Computed values

aluminum phosphide (AlP) in P4$_{2}$/mnm, (001) facet, 3.9 Å film
functional: PBEsol+D3(BJ)
remark: doubtful: it includes the strain energy of another functional's geometry
surface energy: 1.07 J m-2

MoCr$_{4}$(100) slab in I4/m, 6.5 Å film
functional: MS0
remark: doubtful: it includes the strain energy of another functional's geometry
surface energy: 3.48 J m-2